DFT results

According to DFT-PBEsol, monoclinic O4 Ti1 V1 (P2_1/m) (under uniaxial strain of -1% in the [010] direction) has a largest spin moment on one atom of 0.649 μB, an energy relative to the unstrained cell of 0.426 meV/atom and a uniaxial stress, positive in tension of -0.732 GPa.
At the DFT (r2SCAN) level, tetragonal Co2 Na6 O5 (P4_2/mnm) shows a largest spin moment on one atom of 2.430 μB.
According to DFT-PBEsol, rhombohedral nickel gallium oxide (NiGa2O4) (R3m) (under uniaxial strain of +2.25% in the [0001] direction) has a largest spin moment on one atom of 1.442 μB.
According to DFT-PBE, orthorhombic gadolinium scandium oxide (under biaxial strain of -1.5% in the (001) plane, other dimensions fixed) has a largest spin moment on one atom of 6.774 μB, an energy relative to the unstrained cell of 7.506 meV/atom and a mean in-plane stress, positive in tension of -5.965 GPa.
According to DFT-PBE, tetragonal Fe1 Li1 Pb4 (I4/mcm) has a largest spin moment on one atom of 2.460 μB.
At the DFT-PBEsol level, rhombohedral Fe1 Ni2 Rh1 (R-3m) (remark: doubtful) shows a largest spin moment on one atom of 2.587 μB.
At the hybrid DFT (HSE06) level, rhombohedral Hf1 Ni1 O3 (R-3) shows a largest spin moment on one atom of 1.734 μB.
At the DFT-PBE level, W6Co4Ni2C (Fd-3m) shows a largest spin moment on one atom of 0.000 μB.
At the PBE+U level, Mn2SbO5 (P-1) shows a largest spin moment on one atom of 3.980 μB.
According to PW91, an ultrathin sheet of S1 Se1 V1 (in-plane strain: -1%, biaxial) has a largest spin moment on one atom of 0.880 μB.
According to DFT-PBEsol, tetragonal Br6 Cr1 Rb3 (I4/mmm) has a largest spin moment on one atom of 2.739 μB.
According to DFT (r2SCAN), monoclinic Ba4 O7 V2 (P2_1/c) has a largest spin moment on one atom of 1.730 μB.